A neutral astatine vacancy defect (Vac_{At}) (2-fold site) in At₄Hf in P-1 (30-atom simulation cell, Hf-rich chemical potentials) was studied in r2SCAN+D3(BJ)-ATM (remark: doubtful: it includes the strain energy of another functional's geometry), where its formation energy equals 1.65 eV.
Within GGA-PBEsol, neutral antisite titanium on the platinum sublattice (Ti_{Pt}) in GePt₄Si₃Ti₄ in I-42m (24-site supercell, all Δμ = 0 relative to the elemental phases) (remark: doubtful: it includes the strain energy of another functional's geometry) is found to have a formation energy of 4.89 eV.